Computed values

Al2PAs in R3m; DFT (PBE); conduction-band effective mass 0.32 m₀
CuGaC in F-43m; PET-OMAD-S (machine-learned potential); formation energy per atom 0.7 eV atom⁻¹